SiO2(101) (α-cristobalite, 4.9 single silanols/nm²), reaction Ga-O-H* + SiH3(NiPr2) → Ga-O-SiH3* + HNiPr2 (next cycle's ligand exchange; following O-H* + GaMe3 → O-GaMe2* + CH4 and then O-GaMe2* + H2O → O-GaMe(OH)* + CH4 and then O-GaMe(OH)* + H2O → O-Ga(OH)2* + CH4; the grafted Ga is bonded to one O and one OH of the surface), 1.63 nm² supercell
functional: HSE06-D3(BJ)//r²SCAN+rVV10 with a ωB97M-V cluster correction
remark: r2SCAN+rVV10 missed its lab check on barriers; a barrierless path may exist; the reference surface relaxed to a lower form; the starting fragment isn't quite the equation's
ΔE‡ from an intermediate: 0.86 eV
saddle-point energy relative to the reactant asymptote: -0.17 eV
reverse activation energy relative to the adsorbed products: 0.90 eV
overall kinetic barrier (largest E_later − E_earlier over all pairs of states, counting desorption): 0.86 eV